Compound & Symmetry & System & Functional & Result \\
\hline
wurtzite GaN & P6$_3$mc, No. 186 & Ga-on-N antisite defect, charge 0, spin 1, about C3v symmetry, nucleus: Ga with 3 N at 1.92 to 1.94 Å and 1 Ga at 2.30 Å, 2.3 Å from the atom with the most spin, mean of 3 alike & r2SCAN on HSE06 geometries & C$_Q$(⁶⁹Ga) 17.6 MHz; integrated spin magnetization in the atom's Voronoi volume 0.186 electrons \\
monoclinic InGaZnO$_4$ & P2/m, No. 10 & Ir substitutional on Ga, Ga and Zn ordered in rows, charge +3, spin 1/2, about Cs symmetry, nucleus: Ga with 4 O at 1.85 to 1.94 Å, 3.24 Å from the atom with the most spin & hybrid DFT (HSE06) & C$_Q$(⁶⁹Ga) 16.7 MHz; EFG asymmetry (V$_{xx}$ − V$_{yy}$)/V$_{zz}$ 0.53; integrated spin magnetization in the atom's Voronoi volume 0.000 electrons \\
beta-Ga2O3 & C2/m & Mn on Ga's site, charge 0, spin 2, on the Ga site with 6 O at a mean 2.00 Å, about C1 symmetry, nucleus: Ga with 6 O at 1.90 to 2.13 Å, 3.06 Å from the atom with the most spin & DD-PBE0 on HSE06 geometries & C$_Q$(⁶⁹Ga) 11.6 MHz; integrated spin magnetization in the atom's Voronoi volume 0.003 electrons \\